| Compound | Symmetry | System | Functional | Result | observed |
|---|---|---|---|---|---|
| monticellite (CaMgSiO4) | Pnma | - | r2SCAN | theoretical band gap Eg 5.46 eV | - |
| LiBiSi2O6 | C2/c | - | r2SCAN | V/N 11.6 Å3/atom | - |
| Pd | Fm-3m | (211) surface | PBEsol | vacuum work function 5.13 eV | Pd (Fm-3m): work function 5.1 eV (approximate value, as contact metal) |
| La2SbO | P4/nmm | - | r2SCAN+rVV10 | V/N 25.7 Å3/atom | - |